Computed values

compound, system, theory, remark, initial-state O 1s core-level binding energy shift relative to the O average in the defect-free film [eV], initial-state O 1s core-level binding energy shift relative to the same atom in the defect-free structure [eV]
low-density a-InGaZnO4 model with ρ = 5.24 g·cm⁻³, "O atom (bonded to 1 Ga and 2 Zn; 2.99 Å from the defect) at an O vacancy holding one H (charge +1; as H on metal; the missing O was bonded to 2 Ga and 1 Zn; nearest metals Ga at 1.7 Å, Ga at 1.8 Å, Zn at 3.4 Å, Ga at 3.9 Å and In at 3.9 Å)", DFT (r2SCAN), "not checked against measurements; a learned potential made the glass; without the cell's charged background, about 0.2 eV higher per unit of positive charge; with the core hole its sign may differ", -0.20, -0.06